With GGA-PBEsol, we obtain for Ga7AlN5As3 (space group #156) (biaxially strained by -3% in the (0001) plane) a lattice parameter a of 6.752 Å, a lattice parameter c of 5.810 Å, a ρ_calc of 5.862 g/cc, an average nearest-neighbour interatomic distance of 2.023 Å, a shortest Al–X distance (X in the first shell) of 2.005 Å and a maximum first-shell Al–neighbour separation r_max of 2.037 Å.
With r2SCAN meta-GGA, we obtain for ordered Ba0.5Ca0.5Mo2O4 (space group #38) a lattice parameter a of 10.21 Å, a cell parameter along the b axis of 3.369 Å, a lattice parameter c of 9.671 Å, a ρ_calc of 6.881 g/cc, an average nearest-neighbour interatomic distance of 2.113 Å and a shortest Ca–X distance (X in the first shell) of 2.360 Å.